Simulation summary

La4SbP2Se (P2/m) was studied in optB88-vdW, where its DOS near EF (about ±0.2 eV) equals 0.333 states/eV per atom.

Within r2SCAN, LaInCaTe3 (Cmcm) is found to have an average electron effective mass of 0.37 mₑ.

In2Al3AsBi4 (R3m) (lattice fixed to that of In2Al3AsSb4) was studied in HSE06, where its theoretical bandgap energy equals 0.00 eV.

C23H12F3NO6Se4 (P-1) was studied in rVV10, where its V/N equals 11.6 Å^3/atom.

Fe10Ga5Sn (Immm) was studied in PBEsol+DMFT, where its maximum long-time d-shell magnetic moment in the paramagnetic phase equals 1.841 μB and its max. d-shell μ_inst equals 2.352 μB.

Pd2CuSn4 (R-3m) was studied in optB88-vdW (remark: doubtful: it includes the strain energy of another functional's geometry), where its formation enthalpy equals -0.29 eV/atom.

Within PBEsol, La6O6SeS2 (P-31m) is found to have a hole effective mass (harmonic mean over directions) of 1.266 mₑ.

Within MACE-MPA-0 (machine-learned potential), Mn2Li3Au3 (Pmmm) (remark: not the ground state) is found to have a bulk modulus of 65 GPa.

VZnBi (I4/mmm) was studied in PET-MAD-S 1.6 (machine-learned potential), where its bulk modulus equals 86 GPa.

Fe3Pt2PdNi6 (Pmm2) was studied in EAM (force field), where its V/N equals 11.8 Å^3/atom.

Within r²SCAN+SOC, V5TaSiC3 (P3m1) is found to have a net spin moment of 0.13 μ_B/atom.

ordered Zr0.5Ti0.5O2 (Pmmm) was studied in rSCAN, where its hole effective mass (harmonic mean over directions) equals 2.234 mₑ.

EuMnAlIn2 (P4/mmm) was studied in PBEsol, where its lowest ω_opt(Γ) (< 0 if imaginary) equals 46.40 cm⁻¹.

CdHgSn2S4 (Fmm2) (lattice fixed to that of CdHgZn2S4) was studied in r2SCAN, where its nearest-neighbor distance averaged over all atoms equals 2.460 angstrom and its average of the 4 shortest interatomic distances from the Sn site equals 2.708 angstrom.

Within PET-OMat-S (machine-learned potential), Na3BrI2 (Imm2) is found to have a modulus of rigidity (Hill average) of 2.09 GPa, a Hill Young's modulus EH of 5.91 GPa, a VRH Poisson's ratio of 0.415, a polycrystalline P-wave velocity of 2.337 km s⁻¹, a transverse wave speed cT in a polycrystalline solid of 0.893 km s⁻¹ and a θD from elastic constants of 86.36 K.

wurtzite aluminum nitride (sheared by +3.38% between the [11-20] and [1-100] axes) was studied in HLE17, where its hole effective mass (harmonic mean over directions) equals 0.762 mₑ.